| Crystal | Method | Closest O(ads)–Al(surf) contact [Å] | Closest C(ads)–Al(surf) contact [Å] | Closest F(ads)–Al(surf) contact [Å] | Closest C(ads)–Cu(surf) contact [Å] | Maximum O-C bond length within the adsorbate [Å] | max. C-C bond length (adsorbate) [Å] |
|---|---|---|---|---|---|---|---|
| CF3C(O)CC(CF)O adsorbed on Al/Cu-terminated θ-CuAl2 (101) slab | rev-vdW-DF2 | 1.80 | 1.95 | 2.25 | 2.10 | 1.35 | 1.54 |